Simulation summary

Crystal, System, Method, Remark, Initial-state chemical shift of the In 1s binding energy from its mean in the defect-free film [eV], Initial-state In 1s core-level binding energy shift relative to the same atom in the defect-free structure [eV]
amorphous 1:4:1 indium-gallium-zinc oxide, "In atom (bonded to 5 O; 2.85 Å from the defect) at interstitial H (charge -1; as H on metal; nearest metals Ga at 1.6 Å, Zn at 2.5 Å, Ga at 2.7 Å, In at 2.9 Å and In at 3.3 Å)", r²SCAN, "not checked against measurements; a learned potential made the glass; usually not the lowest form at this charge; without the cell's charged background, about 0.2 eV higher per unit of positive charge; with the core hole its sign may differ", 0.23, -0.01
amorphous 3:1:1 indium-gallium-zinc oxide, "In atom (bonded to 5 O; 2.87 Å from the defect) at an O vacancy holding one H (charge +1; as H on metal; the missing O was bonded to 3 In and 1 Ga; nearest metals Ga at 2.0 Å, In at 2.3 Å, In at 2.4 Å, In at 2.5 Å and In at 2.9 Å)", r²SCAN, "not checked against measurements; a learned potential made the glass; without the cell's charged background, about 0.2 eV higher per unit of positive charge; with the core hole its sign may differ", 0.41, 0.05
amorphous 5:1:6 indium-gallium-zinc oxide, "In atom (bonded to 6 O; 3.52 Å from the defect) at interstitial H (charge -1; as H on metal; nearest metals In at 1.9 Å, Zn at 1.9 Å, Zn at 3.0 Å, In at 3.1 Å and In at 3.3 Å)", r²SCAN, "not checked against measurements; a learned potential made the glass; usually not the lowest form at this charge; without the cell's charged background, about 0.2 eV higher per unit of positive charge; with the core hole its sign may differ", -0.12, 0.10
a-InZnO (In:Zn = 5:1), "In atom (bonded to 5 O and 1 H; to 5 O without the defect; 2.10 Å from the defect) at interstitial H (charge -1; as H on metal; nearest metals In at 1.9 Å, In at 1.9 Å, In at 2.1 Å, In at 3.0 Å and In at 3.2 Å)", r²SCAN, "not checked against measurements; a learned potential made the glass; usually not the lowest form at this charge; without the cell's charged background, about 0.2 eV higher per unit of positive charge; with the core hole its sign may differ", 0.23, 0.21
amorphous 2:3:1 indium-gallium-zinc oxide, "In atom (bonded to 5 O; to 6 O without the defect; 2.33 Å from the defect) at an O vacancy (charge 0; the missing O was bonded to 2 In and 1 Ga; nearest metals In at 2.2 Å, In at 2.3 Å, Ga at 2.9 Å, In at 3.0 Å and Zn at 3.4 Å)", r²SCAN, not checked against measurements; a learned potential made the glass; it may ionize in a larger cell; with the core hole its sign may differ, 0.36, 0.42
amorphous 3:1:2 indium-gallium-zinc oxide, "In atom (bonded to 6 O; 3.16 Å from the defect) at interstitial H (charge -1; as H on metal; nearest metals Zn at 1.6 Å, In at 2.1 Å, Zn at 2.6 Å, Zn at 2.7 Å and Zn at 3.1 Å)", r²SCAN, "not checked against measurements; a learned potential made the glass; usually not the lowest form at this charge; without the cell's charged background, about 0.2 eV higher per unit of positive charge; with the core hole its sign may differ", -0.25, 0.06
InGaZnO4 in the amorphous phase, "In atom (bonded to 5 O; 3.82 Å from the defect) at interstitial H (charge -1; as H on metal; nearest metals Zn at 1.7 Å, Zn at 1.7 Å, Zn at 2.6 Å, Zn at 2.8 Å and Zn at 3.3 Å)", r²SCAN, "not checked against measurements; a learned potential made the glass; usually not the lowest form at this charge; includes a lasting rearrangement of the glass; without the cell's charged background, about 0.2 eV higher per unit of positive charge; with the core hole its sign may differ", -0.05, 0.12
amorphous 2:2:1 indium-gallium-zinc oxide, "In atom (neighbours O at 2.09, 2.10 and 2.17 Å; H at 1.75 Å; nearest metal In at 3.42 Å; 1.75 Å from the defect) at interstitial H (charge -1; as H on metal; nearest metals In at 1.7 Å, In at 3.1 Å, In at 3.2 Å, Ga at 3.4 Å and Ga at 3.5 Å)", r²SCAN, "not checked against measurements; a learned potential made the glass; usually not the lowest form at this charge; includes a lasting rearrangement of the glass; without the cell's charged background, about 0.2 eV higher per unit of positive charge; with the core hole its sign may differ", 0.08, -0.19
amorphous 3:2:1 indium-gallium-zinc oxide, "In atom (bonded to 5 O; to 6 O without the defect; 2.29 Å from the defect) at an O vacancy holding one H (charge -1; as H on metal; the missing O was bonded to 3 In and 1 Ga; nearest metals Ga at 1.6 Å, In at 1.7 Å, In at 2.3 Å, In at 2.5 Å and Ga at 3.7 Å)", r²SCAN, "not checked against measurements; a learned potential made the glass; it may ionize in a larger cell; metals trap two of the electrons, and in HSE06 such forms are almost never as stable as charge +1; without the cell's charged background, about 0.2 eV higher per unit of positive charge; with the core hole its sign may differ", 0.19, 0.30
amorphous 1:3:2 indium-gallium-zinc oxide, "In atom (bonded to 5 O; 3.51 Å from the defect) at an O vacancy (charge 0; the missing O was bonded to 1 In and 2 Ga; nearest metals Ga at 1.5 Å, Ga at 1.6 Å, In at 2.7 Å, Zn at 3.3 Å and In at 3.5 Å)", r²SCAN, not checked against measurements; a learned potential made the glass; with the core hole its sign may differ, -0.07, -0.19
a-InZnO (In:Zn = 1:2), "In atom (bonded to 6 O; 2.79 Å from the defect) at interstitial H (charge +1; as a hydroxyl; nearest metals Zn at 2.4 Å, Zn at 2.6 Å, Zn at 2.6 Å, In at 2.7 Å and Zn at 2.8 Å)", r²SCAN, "not checked against measurements; a learned potential made the glass; without the cell's charged background, about 0.2 eV higher per unit of positive charge; with the core hole its sign may differ", 0.31, 0.15
a-InZnO (In:Zn = 1:5), "In atom (bonded to 5 O; 3.48 Å from the defect) at an O vacancy holding one H (charge +1; as H on metal; the missing O was bonded to 4 Zn; nearest metals Zn at 1.8 Å, Zn at 1.8 Å, Zn at 2.4 Å, Zn at 2.9 Å and Zn at 3.1 Å)", r²SCAN, "not checked against measurements; a learned potential made the glass; without the cell's charged background, about 0.2 eV higher per unit of positive charge; with the core hole its sign may differ", -0.75, -0.19